At the HSE level, W on Si's site in 4H-SiC in P63mc (4H polytype, charge +1, spin 1/2, on the quasi-cubic site of Si, about Cs symmetry, nucleus: C with 3 Si at 1.89 to 1.91 Å and 1 W at 2.01 Å, 2.01 Å from the atom with the most spin) shows a ¹³C isotropic hyperfine parameter a<sub>iso</sub> of -16.3 MHz, a ¹³C anisotropic hyperfine parameter b (A∥ = a + 2b) of 1.82 MHz, a spin density integrated over the atom's Voronoi cell of 0.026 electrons, a PAW-sphere s spin population of the atom of -0.002 electrons and a p-orbital spin population in the atom's PAW sphere of -0.007 electrons.